Calculated properties

- metallic rhodium (Fm-3m), Hf_Rh: r2SCAN meta-GGA q_Bader(Hf) 1.77 e, magnetic moment on the Hf atom 0.0 μB, relaxation volume 5.7 Å³, d_min(Hf-Rh) 2.72 Å
- aminated m-HfO2(001) with 3.8 bridging NH2/nm² and 3.8 bridging OH/nm², surface Hf atom (bonded to 5 O and N, and to O of the adsorbate; 1.2 Å below the adsorbate-free surface's top heavy atom) beside reacted acetic acid (split into C2H3O2 (on Hf) and H (on N)), areal coverage of 0.95 per square nanometer: r²SCAN on r²SCAN+rVV10 geometries (remark: the surface is metastable, as it has a lower form; other products may be lower) ground-state Bader charge of Hf 2.63 e, final-state Bader charge of Hf, including the core-hole charge 2.77 e
- low-cristobalite SiO2 (101) facet terminated by single silanols at 4.9/nm², Hf atom (bonded to 4 O, and to O of the surface) of intact adsorbed Hf(OiPr)4, areal coverage of 0.61 per square nanometer: r²SCAN on r²SCAN+rVV10 geometries (remark: at best metastable, as a reacted form is lower) ground-state Bader charge of Hf 2.57 e, final-state Bader charge of Hf, including the core-hole charge 2.71 e, Bader electron gain ΔN of the adsorbate in response to core ionization (overestimates the transferred charge) 0.10
- amorphous HfO2 between TaN(001) electrodes with 4.8 more O per nm², Hf atom (bonded to 6 O at 2.01 to 2.20 Å; 3.8 Å into the amorphous HfO2 from the electrode's outer plane) in a stack: r2SCAN meta-GGA (remark: one small model of the interface; the stack has a lower, rebuilt form) ground-state Bader charge of Hf 2.70 e